ordered Ba<sub>0.75</sub>Sr<sub>0.25</sub>O (Pm-3m, #221) by SCAN (remark: doubtful: it includes the strain energy of another functional's geometry) -> alloy formation enthalpy from the Fm-3m parent compounds BaO and SrO 41.08 meV/atom